Simulation summary

Crystal  Space group  System  Method  Remark  Result
BaCa2Sn4  Immm, #71  -  BEEF-vdW  -  density of states within about 0.2 eV of the Fermi level 0.491 states/eV per atom
BaZnSb2  P4/nmm, #129  biaxially strained by +2.4% in the (001) plane  rev-vdW-DF2  doubtful  density of states within about 0.2 eV of the Fermi level 0.200 states/eV per atom
RuCuAl3  I4mm, #107  -  r2SCAN-L  -  density of states within about 0.2 eV of the Fermi level 0.251 states/eV per atom
Cr4Zn2CAs  P-3m1  -  DFT (PBEsol)  -  density of states within about 0.2 eV of the Fermi level 0.998 states/eV per atom; spin polarisation near the Fermi level 2.91 %; shear modulus (Hill average) 93.24 GPa; Young's modulus (Hill average) 237.4 GPa; elastic constant C11 284.8 GPa; elastic constant C12 93.51 GPa
CuAl8  I4/mmm, #139  +2% equibiaxial strain in (001), other strain components zero  r2SCAN+rVV10  -  density of states within about 0.2 eV of the Fermi level 0.316 states/eV per atom; mean in-plane stress, positive in tension 4.489 GPa
Ba2PtNiSe6  Fm-3m, #225  -  r2SCAN-L  -  density of states within about 0.2 eV of the Fermi level 0.980 states/eV per atom
Fe3Cu4  R3  on the lattice of Fe3Ni4  DFT (r2SCAN)  doubtful: the average over energy may be far from the value at the Fermi level itself, and can even change the other way  density of states within about 0.2 eV of the Fermi level 0.703 states/eV per atom
MoWPt4  C2/m, #12  +1.6% equibiaxial strain in (100), other strain components zero  vdW-DF-C09  -  density of states within about 0.2 eV of the Fermi level 0.605 states/eV per atom
SnMoSe4  Cm, #8  -  SCAN  -  density of states within about 0.2 eV of the Fermi level 0.423 states/eV per atom
Sn2GeSiP4  I-4, #82  -  DFT (r2SCAN)  -  density of states within about 0.2 eV of the Fermi level 0.144 states/eV per atom
VZn5Ag2  I4/mmm, #139  at the lattice parameters of VAu5Ag2  HSEsol  -  density of states within about 0.2 eV of the Fermi level 0.325 states/eV per atom; spin polarisation near the Fermi level -28.19 %; largest spin moment on one atom 2.200 μB
Zr2PdNi3Al2  P3m1, #156  -  hybrid DFT (HSE06)  doubtful: the average over energy may be far from the value at the Fermi level itself, and can even change the other way  density of states within about 0.2 eV of the Fermi level 0.490 states/eV per atom
tantalum diselenide  R-3m, #166  biaxially strained by +0.8% in the (0001) plane  OFR2  -  density of states within about 0.2 eV of the Fermi level 0.587 states/eV per atom; mean Fermi velocity 4.591 10⁵ m/s
TaTiMoPd  P4mm, #99  -  mBEEF  -  density of states within about 0.2 eV of the Fermi level 0.719 states/eV per atom; mean Fermi velocity 3.634 10⁵ m/s
Ta2CSeTe  P3m1, #156  -  HSE06+D3(BJ)  -  density of states within about 0.2 eV of the Fermi level 0.164 states/eV per atom
Zr3S4Te2  P-3m1, #164  -  rev-vdW-DF2  -  density of states within about 0.2 eV of the Fermi level 0.273 states/eV per atom
HfTi3Si4  Pmmm, #47  under uniaxial strain of -2% in the [100] direction  DFT (r2SCAN)  -  density of states within about 0.2 eV of the Fermi level 0.548 states/eV per atom; energy relative to the unstrained cell 2.840 meV/atom; uniaxial stress, positive in tension -3.025 GPa
Pd7Sb  Fm-3m, #225  -  DFT (PBEsol)  -  density of states within about 0.2 eV of the Fermi level 1.187 states/eV per atom; shear modulus (Hill average) 44.32 GPa; Young's modulus (Hill average) 123.5 GPa; elastic constant C11 222.6 GPa; elastic constant C12 177.6 GPa; elastic constant C44 69.60 GPa
Mn2FeAs  F-43m, #216  -  DFT-LDA  -  density of states within about 0.2 eV of the Fermi level 0.814 states/eV per atom; mean Fermi velocity 1.723 10⁵ m/s; spin polarisation near the Fermi level 90.57 %; largest spin moment on one atom 2.416 μB; magnetocrystalline anisotropy (positive for an easy axis) 0.000 meV/atom; magnetocrystalline anisotropy per volume (positive for an easy axis) 0.000 MJ/m³
1T-niobium disulfide  P-3m1, #164  under uniaxial strain of -0.5% in the [0001] direction  r2SCAN+rVV10  -  density of states within about 0.2 eV of the Fermi level 0.595 states/eV per atom; mean Fermi velocity 4.569 10⁵ m/s
TiVMo2O6  R3, #146  under uniaxial strain of -2% in the [0001] direction  DFT (r2SCAN)  -  density of states within about 0.2 eV of the Fermi level 0.549 states/eV per atom; uniaxial stress, positive in tension -1.609 GPa
Ba3Ga4Ge2  C2/m, #12  -  DFT (PBEsol)  -  density of states within about 0.2 eV of the Fermi level 0.456 states/eV per atom
NbTa2VC3  R3m  -  optB88-vdW  -  density of states within about 0.2 eV of the Fermi level 0.485 states/eV per atom
Hf3Fe  P4/mmm  -  DFT (r2SCAN)  -  density of states within about 0.2 eV of the Fermi level 0.964 states/eV per atom; mean Fermi velocity 3.174 10⁵ m/s; spin polarisation near the Fermi level 0.22 %; largest spin moment on one atom 1.404 μB; energy relative to the Cmcm structure -8.47 meV/atom